Computed values

amorphous Al2O3 with 7.2 F per nm², O atom (bonded to H and C; donating an H bond to O) of intact adsorbed hexafluoroacetylacetone (enol), coverage 0.90 per nm² / r²SCAN on r²SCAN+rVV10 geometries (remark: one small patch, and a learned potential made the glass; the surface is metastable, as it has a lower form) / ground-state partial charge on O from Bader analysis -1.20 e / final-state Bader charge of O, including the core-hole charge -0.74 e / Bader electron gain ΔN of the adsorbate in response to core ionization (overestimates the transferred charge) 0.13
monoclinic HfO$_2$ [P2$_1$/c], Ti interstitial defect, charge 0 / r²SCAN (remark: the ground state's spin is unsure) / O Bader charge averaged over 4 atoms located 2.1 Å from the center of the defect -1.34 e / Bader charge of one O atom 2.5 Å from the defect center -1.39 e / Hf Bader charge averaged over 2 atoms located 2.5 Å from the center of the defect 2.40 e / Bader charge of one O atom 2.6 Å from the defect center -1.38 e / Bader charge of one Hf atom 2.8 Å from the defect center 2.46 e / Bader charge of one Hf atom 2.9 Å from the defect center 2.57 e
hydroxylated β-Ga$_2$O$_3$(010) surface with 5.8 terminal and 5.8 bridging OH groups per nm², surface O atom (bonded to 2 Ga, and to Ga of the adsorbate; 1.7 Å below the adsorbate-free surface's top heavy atom) beside the adsorbed product of the step O-H* + GaEt3 → O-GaEt2* + C2H6, coverage 0.73 per nm² / r²SCAN on r²SCAN+rVV10 geometries (remark: the product may have lower forms) / ground-state partial charge on O from Bader analysis -1.28 e / final-state Bader charge of O, including the core-hole charge -0.78 e
monoclinic ZrO$_2$ [P2$_1$/c], Au substituting for Zr, charge -1 / r²SCAN / O Bader charge averaged over 2 atoms of the type with the lower signed value among 2 types 2.0 Å from the defect center -1.18 e / 2-atom average QTAIM charge for the higher-valued of 2 kinds of O site 2.0 Å from the defect centre -1.12 e / Bader charge of one O atom 2.9 Å from the defect center -1.23 e / O Bader charge averaged over 3 atoms located 3.0 Å from the center of the defect -1.30 e / Bader charge of one Zr atom 3.0 Å from the defect center 2.65 e / Bader charge of one O atom 3.1 Å from the defect center -1.30 e